Relaxed structures from a DFT study of an O vacancy near the interface of HfO2 on Ge(001)

They can include metastable forms and reference structures, such as a clean host or a free molecule. Learned potentials proposed many of the starting structures, and made any amorphous part.

A periodic cell (Ge176H8Hf74O171), relaxed in HSE06:
429
Lattice="11.3521 11.3521 0 -11.3521 11.3521 0 -0.0988 -0.4446 27.7928" pbc="T T T"
Ge 5.664 8.212 0.125
Ge -0.28 8.837 0.439
Ge -3.253 16.993 0.418
Ge -0.304 20.203 0.408
Ge 0.412 2.495 0.491
Ge -3.165 5.555 0.529
Ge -5.462 7.985 0.495
Ge 0.405 13.82 0.492
Ge -8.648 11.427 0.592
Ge 2.705 11.425 0.622
Ge 3.352 5.112 0.697
Ge -2.596 11.365 0.656
Ge 8.696 11.359 0.66
Ge 5.136 14.623 0.684
Ge -6.245 14.652 0.667
Ge 3.343 16.391 0.688
Ge -1.569 18.444 1.627
Ge -1.513 7.062 1.679
Ge -4.259 9.828 1.717
Ge 7.003 9.775 1.659
Ge 1.509 4.135 1.949
Ge 4.337 7.042 1.871
Ge -7.132 12.768 1.93
Ge 1.485 15.471 1.95
Ge 1.3 21.29 1.931
Ge -1.259 1.414 2.022
Ge 1.312 9.929 1.96
Ge -1.252 12.779 2.049
Ge 4.228 12.758 1.957
Ge -4.403 15.551 1.99
Ge 4.245 18.286 1.96
Ge 6.968 15.491 2.052
Ge -0.079 17.002 3.11
Ge -0.043 5.632 3.156
Ge -2.857 8.446 3.248
Ge 2.806 8.422 3.23
Ge 8.46 8.472 3.212
Ge 5.696 11.244 3.201
Ge -5.676 11.262 3.199
Ge 2.778 19.801 3.241
Ge -2.826 2.77 3.347
Ge -2.848 14.169 3.303
Ge 5.651 5.675 3.429
Ge -5.69 5.628 3.475
Ge -11.339 11.293 3.486
Ge 0.014 11.289 3.5
Ge -8.546 14.066 3.454
Ge 2.794 14.059 3.459
Ge 1.379 7.009 4.647
Ge 1.352 18.358 4.631
Ge -1.427 4.256 4.705
Ge 9.869 9.829 4.731
Ge -7.116 9.869 4.664
Ge 4.235 9.867 4.659
Ge 7.097 12.639 4.687
Ge -4.253 12.665 4.664
Ge -1.435 15.621 4.686
Ge 4.24 4.191 4.779
Ge -4.25 7.081 4.777
Ge 7.101 7.092 4.756
Ge -1.471 9.83 4.758
Ge 4.227 15.516 4.808
Ge -9.932 12.694 4.889
Ge 1.418 12.692 4.904
Ge 2.785 5.613 6.123
Ge -0.016 8.402 6.122
Ge 5.642 8.481 6.146
Ge -2.877 11.282 6.143
Ge -5.663 14.091 6.12
Ge 5.692 14.073 6.136
Ge 2.769 16.968 6.117
Ge -0.032 19.76 6.111
Ge -0.037 2.815 6.183
Ge -2.834 5.644 6.171
Ge -5.712 8.481 6.151
Ge -8.483 11.248 6.202
Ge 2.874 11.241 6.204
Ge 8.481 11.264 6.154
Ge -0.047 14.177 6.173
Ge -2.841 17.009 6.157
Ge -4.264 4.174 7.544
Ge -7.159 7.032 7.535
Ge 4.203 7.034 7.536
Ge -9.958 9.81 7.546
Ge -4.262 15.533 7.536
Ge -1.463 1.353 7.565
Ge 1.409 4.219 7.588
Ge -1.412 7.032 7.605
Ge 1.4 9.813 7.554
Ge -4.281 9.884 7.579
Ge 7.072 9.874 7.583
Ge -7.058 12.696 7.589
Ge -1.465 12.714 7.562
Ge 4.291 12.687 7.6
Ge 1.399 15.574 7.587
Ge -1.418 18.386 7.601
Ge -0.027 -0.101 8.947
Ge -5.727 5.592 8.931
Ge 5.628 5.593 8.932
Ge -0.027 11.257 8.943
Ge -2.85 2.79 8.999
Ge 2.845 2.778 8.975
Ge -0.003 5.61 9.022
Ge -8.568 8.411 9.003
Ge 2.791 8.409 9.004
Ge -2.834 8.485 8.998
Ge 8.515 8.479 9.005
Ge -5.669 11.276 9.026
Ge 5.686 11.267 9.03
Ge -2.852 14.15 8.996
Ge 2.841 14.132 8.973
Ge -0.01 16.966 9.023
Ge 1.402 1.323 10.322
Ge -4.293 7.022 10.309
Ge 7.057 7.02 10.318
Ge 1.4 12.678 10.322
Ge -1.387 4.168 10.424
Ge 4.231 4.214 10.431
Ge -7.133 9.837 10.376
Ge 4.221 9.834 10.382
Ge -4.243 12.714 10.415
Ge 7.108 12.708 10.417
Ge -1.391 15.523 10.43
Ge 4.229 15.563 10.432
Ge 1.367 7.033 10.475
Ge -1.405 9.885 10.469
Ge 9.944 9.881 10.474
Ge 1.362 18.385 10.478
Ge -2.827 5.676 11.722
Ge -2.834 17.028 11.733
Ge 0.031 2.676 11.815
Ge -5.724 8.383 11.751
Ge 5.623 8.379 11.761
Ge -8.564 11.27 11.753
Ge 2.79 11.273 11.751
Ge 0.03 14.031 11.816
Ge -5.684 14.111 11.81
Ge 5.668 14.106 11.812
Ge 2.743 5.576 11.883
Ge -2.78 11.375 11.876
Ge 8.567 11.369 11.882
Ge 2.743 16.927 11.882
Ge -0.001 8.468 11.962
Ge -0.008 19.817 11.969
Ge -4.078 4.092 13.095
Ge -4.305 9.908 13.064
Ge 7.039 9.905 13.074
Ge -4.088 15.448 13.106
Ge -7.153 6.981 13.236
Ge 4.188 6.983 13.248
Ge -7.199 12.721 13.161
Ge 4.155 12.716 13.167
Ge 1.322 4.138 13.301
Ge -1.462 7.003 13.328
Ge -9.89 9.926 13.338
Ge 1.467 9.93 13.333
Ge 1.326 15.488 13.304
Ge -1.471 18.357 13.341
Ge -1.322 1.345 13.409
Ge -1.32 12.697 13.413
Ge -5.44 5.64 14.294
Ge -5.457 16.991 14.31
Ge -5.855 11.17 14.424
Ge 5.49 11.163 14.442
Ge -0.551 5.094 14.524
Ge -3.16 8.361 14.539
Ge -0.552 16.442 14.519
Ge -2.263 3.297 14.575
Ge 8.172 8.355 14.554
Ge -8.175 8.735 14.627
Ge 3.168 8.739 14.644
Ge -2.268 14.649 14.574
Ge 2.607 2.533 14.686
O -4.566 7.209 14.696
O 6.761 7.21 14.713
Ge 2.612 13.882 14.694
Ge 0.248 0.078 14.91
Ge 0.258 11.43 14.91
O -6.983 10.006 15.214
O 4.366 9.998 15.24
O 1.465 1.33 15.514
O 1.476 12.676 15.523
H -5.038 11.829 15.552
H 6.308 11.828 15.565
H -0.104 5.357 15.95
H -0.108 16.694 15.947
O -5.474 5.181 15.999
O -5.499 16.54 16.018
O -7.853 14.176 16.137
O 3.508 14.176 16.141
O -8.742 8.431 16.229
O 2.57 8.44 16.235
O -3.34 8.794 16.248
O -2.712 3.014 16.26
O 7.97 8.798 16.259
O -0.446 10.764 16.338
O 10.885 10.766 16.336
O -2.714 14.377 16.261
O 2.991 5.611 16.38
O 3.013 16.959 16.379
O -2.884 5.924 16.686
O -2.903 17.286 16.683
Hf -4.766 7.095 16.848
Hf 6.558 7.104 16.87
O 0.01 7.891 17.048
O 0.042 19.229 16.997
O -6.37 8.075 17.167
O 4.934 8.052 17.2
O -7.035 11.878 17.336
Hf 1.826 6.886 17.444
O 4.316 11.881 17.36
Hf 1.831 18.233 17.429
Hf -3.884 4.163 17.465
Hf -7.335 9.798 17.55
O -9.278 10.632 17.514
O -3.266 11.831 17.502
O 8.077 11.828 17.515
O -5.593 14.361 17.512
O 5.757 14.359 17.518
Hf -3.888 15.521 17.468
Hf 3.957 4.374 17.568
Hf 4.02 9.797 17.591
O 2.082 10.629 17.562
Hf 3.964 15.721 17.572
Hf -8.947 12.643 17.701
Hf 2.413 12.643 17.725
O 0.251 5.623 17.929
O 0.253 16.965 17.913
Hf -5.148 12.435 17.957
Hf 6.2 12.435 17.987
Hf 0.245 21.03 18.034
O 2.182 3.311 18.127
Hf 0.249 9.69 18.059
O 2.188 14.659 18.131
Hf -1.531 6.693 18.198
Hf -3.185 9.797 18.158
Hf 8.156 9.796 18.168
O -5.247 10.274 18.196
O 6.088 10.27 18.196
Hf -1.525 18.026 18.166
O -5.53 5.61 18.351
O 5.823 5.606 18.371
Hf -1.638 1.522 18.541
O -3.763 7.695 18.525
Hf -1.624 12.872 18.536
O 0.473 1.188 18.568
O 7.542 7.707 18.552
O 0.49 12.536 18.588
O -1.521 19.941 18.725
O -1.505 8.594 18.849
O 2.794 5.665 18.909
O 1.871 8.304 18.925
O -1.493 10.864 18.853
O 9.836 10.869 18.903
O 2.777 16.998 18.915
O 1.864 19.656 18.89
O -0.917 3.454 18.974
O -3.053 5.237 18.97
O -3.327 14.045 18.966
O 8.014 14.05 18.966
O -0.907 14.802 18.97
O -3.043 16.59 18.968
Hf 0.88 4.25 19.301
Hf 0.888 15.608 19.302
O 3.958 9.848 19.616
O -7.401 9.864 19.564
O -8.492 12.456 19.737
O 2.877 12.461 19.765
Hf -4.59 6.425 19.927
O -5.615 12.307 19.851
O 5.741 12.297 19.885
O -7.122 15.107 19.861
O 4.24 15.103 19.882
Hf -4.591 17.772 19.947
O 0.626 21.551 20.036
O -3.606 10.173 20.131
O 0.599 10.2 20.075
O 7.717 10.156 20.146
O -1.127 6.094 20.188
O -1.124 17.494 20.168
Hf -2.303 4.02 20.47
O -5.39 8.151 20.521
Hf -2.309 15.347 20.463
Hf 0.983 0.832 20.643
O -1.316 1.376 20.618
O 5.947 8.128 20.606
Hf -5.613 10.226 20.567
Hf 5.732 10.219 20.627
O -1.285 12.694 20.61
Hf -8.932 9.093 20.742
Hf 1.001 12.193 20.668
O 1.227 2.85 20.836
Hf 2.419 9.072 20.783
O 1.253 14.217 20.828
Hf 3.395 5.432 20.859
Hf -6.947 13.421 20.864
Hf 4.425 13.431 20.904
Hf 3.393 16.774 20.866
O 1.241 5.426 21.015
Hf -1.777 10.371 20.965
Hf 9.517 10.461 21.009
O 1.23 16.785 21.034
O -3.523 5.431 21.333
O -3.535 16.736 21.321
O 3.342 18.698 21.339
O 3.345 7.336 21.442
O -5.996 5.776 21.475
O 5.352 5.765 21.502
O -0.908 3.906 21.929
Hf -0.381 6.73 21.946
O -1.806 8.555 21.911
O -0.905 15.235 21.9
Hf -0.351 18.102 21.913
O -1.804 19.981 21.904
O -7.173 9.541 22.027
O -9.332 10.831 21.983
O 2.029 10.823 22.006
O -3.299 3.026 22.06
O 0.894 8.308 22.143
O 4.184 9.525 22.097
O -3.286 14.338 22.055
O 0.906 19.675 22.138
O -5.91 11.651 22.217
O 5.426 11.665 22.249
Hf -6.187 7.756 22.405
O -0.44 11.193 22.359
O 10.925 11.257 22.355
O -2.968 11.473 22.372
O 8.352 11.524 22.383
O -6.007 14.435 22.445
O 3.042 4.355 22.511
Hf 5.185 7.746 22.478
O -8.134 13.082 22.466
O 3.217 13.101 22.48
O 5.332 14.498 22.508
Hf 1.016 3.885 22.63
Hf 1.001 15.225 22.63
O 3.023 15.75 22.558
O -4.594 9.207 22.736
Hf -1.677 13.169 22.735
Hf -1.679 1.881 22.77
Hf -4.586 4.502 22.774
O 6.75 9.236 22.752
Hf -4.608 15.807 22.752
O 6.825 6.694 23.337
Hf -7.693 11.213 23.285
Hf 3.651 11.242 23.306
O -1.804 17.82 23.298
O 0.344 2.084 23.444
O -1.809 6.427 23.374
O -4.587 6.692 23.378
O 0.377 13.37 23.369
Hf 0.608 21.247 23.441
O 0.661 5.717 23.519
Hf 0.599 9.865 23.453
Hf 8.414 8.219 23.632
O 0.576 17.035 23.555
Hf -2.965 8.193 23.652
Hf -4.537 11.154 23.734
Hf 6.809 11.169 23.776
Hf -7.478 14.524 23.929
Hf 3.853 14.56 23.983
O -6.741 7.498 24.335
O -8.91 9.872 24.3
O 2.452 9.855 24.314
O -1.832 3.405 24.441
O -1.009 9.047 24.439
O -1.723 14.73 24.432
O -1.013 20.437 24.431
O 4.877 7.589 24.608
O -6.341 10.433 24.618
O -1.994 12.315 24.623
O 9.281 12.335 24.627
O -6.33 16.057 24.583
O 1.915 3.7 24.666
O -3.984 4.561 24.736
O 4.996 10.462 24.66
O -4.544 12.976 24.748
O 1.861 15.029 24.675
O -3.861 15.9 24.665
O 6.714 12.979 24.778
O 4.872 16.085 24.782
O -3.36 9.886 24.889
O 7.984 9.889 24.906
O -8.219 12.749 24.902
O 3.095 12.741 24.914
Hf -1.859 16.719 24.987
Hf -1.991 5.38 25.088
O -11.052 11.222 25.134
O 0.32 11.178 25.138
Hf 1.12 13.062 25.232
Hf 1.16 1.724 25.262
Hf 6.266 6.19 25.266
Hf -5.273 6.307 25.295
Hf 1.47 5.717 25.444
O -3.129 18.331 25.436
O -3.228 7.007 25.467
Hf 1.485 17.077 25.453
O 2.277 7.499 25.64
Hf -7.668 8.88 25.564
Hf 3.673 8.936 25.571
Hf -1.618 10.612 25.596
Hf 9.727 10.643 25.602
Hf -3.009 13.771 25.653
Hf 8.254 13.78 25.664
O 2.199 18.878 25.68
O -0.336 5.742 26.148
O -0.309 17.08 26.181
O -0.146 2.483 26.655
O -6.113 7.823 26.656
O -0.196 13.773 26.658
O 2.631 4.965 26.908
H 0.289 8.017 26.919
O -2.738 15.514 26.92
O 2.619 16.309 26.922
H 0.276 19.401 26.889
O -2.724 4.137 26.958
O -2.822 11.931 26.988
O 8.5 11.952 26.996
H -5.888 13.818 27.038
H 5.5 13.789 27.06
O -7.971 9.96 27.236
O 3.399 9.941 27.275
O -4.758 17.487 27.445
O -4.647 6.079 27.624
O -1.492 9.764 27.593
O 9.838 9.787 27.586
O 1.574 12.234 27.598
O -9.777 12.254 27.585
